DFT results

trigonal B3P2Sb (P3m1), neutral B vacancy defect (Vac_{B}) (site 5 of 6), 48-atom supercell
functional: r²SCAN
remark: doubtful: the moment doesn't fit the electron count, so bands are partly filled on this k-mesh
calculated HOMO-LUMO gap: 0.000 eV

rhombohedral MnCo4Te6 (R-3)
functional: PET-OMat-S (machine-learned potential)
remark: not the ground state
G_Hill: 35.41 GPa
Hill-averaged Young's modulus: 92.23 GPa
stiffness matrix element C11: 127.8 GPa
stiffness matrix element C12: 50.25 GPa
stiffness matrix element C13: 60.89 GPa
stiffness matrix element C33: 102.2 GPa

(10-10)-oriented hexagonal Hf6AuAs2 surface (P-62m), t_film = 19.3 Å
functional: r²SCAN
work function: 4.0 eV

orthorhombic RuCo2Ni2RhAl6 (Pmm2)
functional: HSE06
magnetization M: 0.1 Bohr magnetons per atom

trigonal TlCdSbBr6 (P312)
functional: r²SCAN
average electron effective mass: 1.07 m_0

tetragonal ordered TiPdNiIn0.5Al0.5 (P-4m2), Fe-for-Pd substitution (Fe_{Pd}), 1/8 substitution
functional: SG4
near-Fermi-level density of states (DOS, window half-width ≈ 0.4 eV): 0.780 states/eV per atom

trigonal ordered Mg0.25Cd0.75Se0.25Te0.75 (P3m1)
functional: r²SCAN
hole effective mass mh* harmonically averaged over directions: 0.316 m_0

InSn2Sb (I-42d), (110) surface, 7.0 Å film
functional: HSE06
calculated Eg: 0.0 eV

monoclinic ordered CsMgZn3As1.5P1.5 (C2)
functional: HSE06
calculated Eg: 1.2 eV

triclinic Sn3Ge9Si2 (P1)
functional: r²SCAN
unit cell dimension a: 4.119 Å
cell length b: 5.829 Å
length of lattice vector c: 14.88 Å

trigonal ordered In0.125Ga0.875Se0.625S0.375 (P3m1), neutral interstitial Ga (Ga_{i}), 48-atom simulation cell, with respect to the elemental phases
functional: PBEsol+D3(BJ)
remark: doubtful: it includes the strain energy of another functional's geometry
formation energy E_f: 1.3 eV

B8 MgTe, Be-for-Mg substitution (Be_{Mg}), dopant: Be, 12.5%
functional: HSE06
unit cell dimension a: 4.218 Å
length of lattice vector c: 6.847 Å
average nearest-neighbor distance at the 6-coordinate dopant site: 2.842 Å
atomic volume change ΔΩ/Ω0: 0.944 %

monoclinic Pd3NiSn6 (P21/c), neutral interstitial Sn (Sn_{i}), 40-atom simulation cell, with respect to the elemental phases
functional: HSE06
remark: doubtful: it includes the strain energy of another functional's geometry
formation energy E_f: 0.7 eV

Y8Ni (P-62m), neutral Y interstitial, 27-atom cell, Ni-rich
functional: r²SCAN
formation energy E_f: 1.7 eV

orthorhombic BaVO2H (Pmmm), F-for-O substitution (F_{O}), 1/12 substitution
functional: r²SCAN
near-Fermi-level density of states (DOS, window half-width ≈ 0.4 eV): 0.270 states/eV per atom
spin polarisation near the Fermi level: 99.04 %
net spin magnetization integrated over the cell: 13 μ_B
largest on-site spin moment: 1.994 μ_B

Ti4Ir3, (10-10) surface slab, ≈13 Å thick, Ti → Zr substitution at the outermost Ti sites
functional: HISS
near-Fermi-level density of states (DOS, window half-width ≈ 0.2 eV): 0.421 states/eV per atom